Computed values

aluminium nitride, H-Ti pair (H_i–Ti_Al), overall spin moment 1 μB when the defect charge is +1, 0 μB when it is 0, metastable arrangement when it is +1 by r2SCAN meta-GGA (remark: one charge is never the lowest (negative U); such barriers missed their lab check, and real ones can be far lower) => classical electron capture barrier at charge +1 from the configuration coordinate diagram 1.73 eV, classical hole capture barrier at charge 0 from the configuration coordinate diagram 0.00 eV, Marcus barrier for hole capture in charge state 0 0.01 eV
4H-carborundum, vacancy-Ge pair (V_C–Ge_Si), hk pair with h on the Si sublattice and k on the C sublattice, net magnetic moment 0 μB when the charge is +2 and 1 μB when it is +1 by HSE06 hybrid DFT (remark: the carrier changes its orbital on the way; from an extrapolated curve; such barriers missed their lab check, and real ones can be far lower) => classical electron capture barrier at charge +2 from the configuration coordinate diagram 0.46 eV
cassiterite (tin(IV) oxide), Mn at the Sn position (Mn_Sn), spin magnetic moments of 3 and 4 μB in charge states 0 and -1, respectively by HISS (remark: the carrier changes its orbital on the way; from an extrapolated curve; such barriers missed their lab check, and real ones can be far lower) => classical electron capture barrier at charge 0 from the configuration coordinate diagram 0.01 eV
monoclinic gallium sesquioxide, Na at the Ga position (Na_Ga), Ga site with 6 O ligands, mean bond length 2.00 Å, net spin moment 1 μB when the charge is +1 and 0 μB when it is 0 by HISS (remark: the host also self-traps holes; from an extrapolated curve; such barriers missed their lab check, and real ones can be far lower) => classical hole capture barrier at charge 0 from the configuration coordinate diagram 0.01 eV
c-boron nitride, C at the B position (C_B), spin magnetic moments of 1 and 0 μB in charge states 0 and -1, respectively by HISS (remark: one charge is never the lowest (negative U); from an extrapolated curve; such barriers missed their lab check, and real ones can be far lower) => classical hole capture barrier at charge -1 from the configuration coordinate diagram 1.17 eV
elemental silicon, Sn-N pair (Sn_Si–N_Si), spin magnetic moments of 0 and 1 μB in charge states +1 and 0, respectively by DD-r²SCAN (remark: such barriers missed their lab check, and real ones can be far lower) => classical hole capture barrier at charge 0 from the configuration coordinate diagram 0.09 eV
baddeleyite-type hafnium(IV) oxide, vacancy-Si pair (V_O–Si_Hf), on O bonded to 3 Hf at 2.08 Å on average, magnetization 1 μB per cell at charge +1 and 0 μB per cell at charge 0, not the lowest-energy form at charge 0 by r2SCAN meta-GGA (remark: one charge is never the lowest (negative U); the host also self-traps holes; such barriers missed their lab check, and real ones can be far lower) => classical hole capture barrier at charge 0 from the configuration coordinate diagram 0.73 eV, Marcus barrier for hole capture in charge state 0 1.01 eV
cadmium(II) telluride, Re at the Cd position (Re_Cd), overall spin moment 4 μB when the defect charge is +1, 5 μB when it is 0, metastable arrangement when it is +1 by HISS (remark: such barriers missed their lab check, and real ones can be far lower) => classical electron capture barrier at charge +1 from the configuration coordinate diagram 0.54 eV, Eb (Marcus), electron capture, q = +1 0.61 eV, Marcus barrier for hole capture in charge state 0 0.03 eV